Simulation summary

Q: What does r2SCAN+U give for monoclinic Ba3Mn2V4O14F2 (C2/m)?
A: The mean electron effective mass is 6.50 electron masses.

Q: What does DFT-r2SCAN give for tetragonal La2GeMoO8 (I-4)?
A: The mean electron effective mass is 3.90 electron masses.

Q: What does DFT-r2SCAN give for rhombohedral Li3SmS3 (R-3)?
A: The mean electron effective mass is 1.20 electron masses.

Task: estimate the r2SCAN+rVV10 result for triclinic magnesium hexafluoroarsenate (Mg(AsF6)2) (P-1).
Answer: mean electron effective mass 0.94 electron masses

Task: estimate the r2SCAN+U+rVV10 result for trigonal PbMgMnBr6 (P-31c).
Answer: mean electron effective mass 0.87 electron masses

Q: What does DFT-r2SCAN give for La5O4(TeO3)2Cl3 (C2/m)?
A: The mean electron effective mass is 1.50 electron masses.

Task: estimate the DFT-r2SCAN result for monoclinic Ac5As2O10Cl (C2/m).
Answer: mean electron effective mass 0.81 electron masses

Q: What does DFT-r2SCAN give for orthorhombic EuY2TaO7 (Cmcm)?
A: The mean electron effective mass is 25.00 electron masses.

Task: estimate the r2SCAN+U result for tetragonal CsAcMo2O7 (P4/mmm).
Answer: mean electron effective mass 2.50 electron masses

Q: What does DFT-r2SCAN give for monoclinic Zn4MnS5 (Cm)?
A: The mean electron effective mass is 0.63 electron masses.

Q: What does r2SCAN+rVV10 give for monoclinic KIrCl4 (C2/c)?
A: The mean electron effective mass is 4.20 electron masses.

Q: What does DFT-r2SCAN give for monoclinic Y3ScS6 (P21/m)?
A: The mean electron effective mass is 0.90 electron masses.

Q: What does r2SCAN+rVV10 give for cubic Cs2CaHgCl6 (Fm-3m)?
A: The mean electron effective mass is 0.49 electron masses.

Task: estimate the r2SCAN+rVV10 result for monoclinic Cs2AgU2S6 (C2/m).
Answer: mean electron effective mass 5.70 electron masses

Task: estimate the r2SCAN+rVV10 result for K2ZnSnSe4 (I-42m).
Answer: mean electron effective mass 0.59 electron masses

Task: estimate the r2SCAN+rVV10 result for CuAu-I-type Ga2SbAs.
Answer: mean electron effective mass 0.05 electron masses

Q: What does r2SCAN+U give for K2CoPd2O6 (C2/m)?
A: The mean electron effective mass is 2.10 electron masses.

Q: What does r2SCAN+rVV10 give for rhombohedral CsBiIn2Cl6 (R3)?
A: The mean electron effective mass is 1.70 electron masses.

Q: What does r2SCAN+rVV10 give for monoclinic AuSbTe (C2/c)?
A: The mean electron effective mass is 0.27 electron masses.

Task: estimate the r2SCAN+U result for monoclinic Cu2NiGeO4 (P2/m).
Answer: mean electron effective mass 0.58 electron masses

Task: estimate the DFT-r2SCAN result for rhombohedral FrK(ClO4)2 (R-3m).
Answer: mean electron effective mass 0.53 electron masses

Q: What does r2SCAN+rVV10 give for orthorhombic Ba4SrS5 (Immm)?
A: The mean electron effective mass is 0.45 electron masses.

Task: estimate the DFT-r2SCAN result for Ba2Ag2F7 (C2/m).
Answer: mean electron effective mass 30.00 electron masses

Task: estimate the DFT-r2SCAN result for Cs2Rb2RuO4 (C2/m).
Answer: mean electron effective mass 9.60 electron masses